Calculated properties

According to DFT-PBEsol, a vanadium-for-manganese substitution in GaFeMn$_2$N (space group P4/mmm) (1 out of 12) has a DOS near E$_F$ (about ±0.4 eV) of 0.887 states/eV per atom, an electron spin polarization in an energy window around E$_F$ of -15.22 %, a net spin magnetisation per cell of 14.1 μB and a highest spin moment of any atom of 1.229 μB.
At the DFT-r2SCAN level, SnGeSiO$_6$ (space group P312) shows a cell volume per atom of 10 A^3/atom.
According to MACE-MPA-0 (machine-learned potential), Pd2Pt2Ni4Si3Ge (space group Pm) has a polycrystalline transverse sound velocity of 1.866 km s⁻¹ and a Debye temperature from elastic wave velocities of 266.7 K.
At the DFT-PBEsol level, a neutral Mg-on-Cd antisite (site 1 of 2) in MgCdS2 (space group P3m1) (32-atom cell) shows a calculated max. energy gap near E$_F$ of 1.909 eV and a calculated energy separation between the highest filled and lowest empty states of 1.909 eV.
At the DFT-r2SCAN level, a (100)-oriented surface of Ir$_3$Cr (space group Pmmn) (8.5 Å thick film) shows a surface energy of 2.3 J m⁻².
At the DFT-r2SCAN level, a zinc-for-copper substitution in quadruple perovskite V$_4$Cu$_3$NaO$_{12}$ (1 out of 6) shows a lattice parameter along the a axis of 7.218 Å, a mean distance between the dopant and its 4 nearest neighbours of 1.996 Å and a volumetric strain based on volume per atom of 0.413 %.
According to HSE03, a (11$\bar{2}$0) surface slab of FePtO$_2$ (~8 Å thick, indexed on the ordered crystal's axes, outermost Fe replaced by Co) (remark: doubtful: the cells may be in different spin or electronic states, so their differences needn't come from the stated change) has a magnetization M of 0.5 μB per atom.
At the HSE06+D3 level, a 2D slab of zinc telluride (space group R$\bar{3}$m) (1L) shows a calculated smallest direct gap of 1.881 eV and a hole effective mass (harmonic mean over directions) of 0.245 m0. When bulk ZnTe (zinc blende, F-43m) is measured, the band gap is 2.25 eV.
According to rev-vdW-DF2, ZrO2I2 (space group P-1) (remark: doubtful: it relaxed to a cell whose proportions differ from the given one's by over 8%) has a cell volume per atom of 26 A^3/atom.
According to DFT-PBEsol, the (110) surface of LaYAg2 (space group Fm-3m) (10.4 Å film) has a vacuum work function of 3.0 eV.
According to AM05, the (11-20) surface of Ru2CoAg (space group P3m1) (8.1 Å film) has a vacuum work function of 4.1 eV.
At the HISS level, the (110) surface of CeSb (space group Fm-3m) (11.1 Å film) shows a calculated E$_g$ of 0.0 eV. As measured, bulk CeSb (Fm-3m) has a band gap of 0 eV (a metal, no gap).
At the DFT-r2SCAN level, ordered LaYbSe$_{2.5}$S$_{0.5}$ (space group Cm) shows a D$_{calc}$ of 6.626 g/cm³, an average nearest-neighbor distance of 2.801 Å, a lattice parameter along the a axis of 13.04 Å, a lattice parameter b of 4.034 Å, a lattice parameter c of 10.01 Å and a conventional-cell β of 90.04 degrees.
According to MACE-MPA-0 (machine-learned potential), a neutral Sn-on-Se antisite in Cu2SnS2Se (space group Cm) (36-atom cell, from the pure elements) has an E$_{form}$ of 1.1 eV.
At the DFT-r2SCAN level, a (110)-oriented surface of Al$_4$Cr (space group I4/m) (9.1 Å thick film) (remark: doubtful) shows a vacuum work function of 4.2 eV.
According to DFT-PBEsol, a (010)-oriented surface of Ga$_2$Ru$_2$La$_2$C (space group C2/m) (10.6 Å thick film) has a vacuum work function of 3.6 eV.
According to r2SCAN+D3(BJ), a tellurium-for-phosphorus substitution (site 2 of 5) in SbP$_5$ (space group Cm) (1 out of 30) has a lattice parameter along the a axis of 12.76 Å, a lattice parameter b of 3.574 Å, a lattice parameter c of 5.640 Å, a mean distance between the dopant and its 3 nearest neighbours of 2.709 Å and a volumetric strain based on volume per atom of -0.651 %.
At the DFT (LDA) level, a neutral chlorine vacancy in AgCs$_2$Cl (space group Cmcm) (cell size N$_{atoms}$ = 40) (remark: doubtful) shows a net spin magnetisation per cell of 0.004 μB and a highest spin moment of any atom of 0.001 μB.
According to DFT-HSE06, a germanium-for-indium substitution (site 3 of 7) in In$_7$NP$_6$ (space group Cm) (1 out of 21) has a calculated energy separation between the highest filled and lowest empty states of 0.000 eV.
At the DFT-r2SCAN level, V substituting for Cr in Rb2NaCrCl6 (space group Fm-3m) (1 in 4) shows a net spin magnetisation per cell of 11 μB and a highest spin moment of any atom of 2.908 μB.
At the HISS level, the (110) surface of RuFe2Al3 (space group P4/mmm) (4.1 Å film) (remark: doubtful: the cells may be in different spin or electronic states, so their differences needn't come from the stated change) shows a magnetization M of 0.9 μB per atom.
According to HSEsol, a (010)-oriented surface of ordered Ga$_{0.4}$Al$_{0.6}$N (space group C2/m) (8.2 Å thick film) has an ionization potential of 5.5 eV.
At the DFT-r2SCAN level, Mn2IrN (space group P-6m2) shows a lattice parameter along the a axis of 2.651 Å, a lattice parameter c of 6.601 Å and a D$_{calc}$ of 13.07 g/cm³.
According to DFT-PBEsol, Co$_4$IrRu$_2$ (space group Cm) has a DOS near E$_F$ (about ±0.4 eV) of 1.325 states/eV per atom, an electron spin polarization in an energy window around E$_F$ of -22.07 % and a highest spin moment of any atom of 1.535 μB.
At the DFT-r2SCAN level, NiAs-type aluminum phosphide (space group P6$_3$/mmc) shows a cell volume per atom of 16 A^3/atom.
According to DFT-PBEsol, a gold-for-tin substitution in ordered AgSn$_{0.5}$Si$_{0.5}$Te$_2$ (space group Fmm2) (1 out of 4) has a DOS near E$_F$ (about ±0.4 eV) of 0.243 states/eV per atom.
According to DFT-r2SCAN, a neutral gallium vacancy in Ga$_2$ZnAuSc$_4$ (space group R$\bar{3}$m) (32-atom supercell, elemental reference states) has an E$_{form}$ of 2.0 eV.
At the DFT-PBEsol level, a (110)-oriented surface of Y$_8$Ca (space group I4/mmm) (15.0 Å thick film) shows a DOS near E$_F$ (about ±0.2 eV) of 1.993 states/eV per atom.
At the DFT-HSE06 level, a nickel-for-germanium substitution in stannite-type ZnCu$_2$GeTe$_4$ (1 out of 4) shows a calculated energy separation between the highest filled and lowest empty states of 0.000 eV.
At the vdW-DF-cx level, a (100)-oriented surface of NiCr$_5$S$_8$ (space group P$\bar{1}$) (10.1 Å thick film) (remark: not the ground state) shows a calculated E$_g$ of 0.0 eV.
According to MS0, a neutral palladium vacancy (site 1 of 3) in Al$_6$Pd$_5$ (space group C2/m) (cell size N$_{atoms}$ = 33) has a DOS near E$_F$ (about ±0.4 eV) of 0.291 states/eV per atom.
At the DFT-r2SCAN level, Mo$_2$ZrB$_4$ (space group C2/m) shows a DOS near E$_F$ (about ±0.4 eV) of 0.344 states/eV per atom.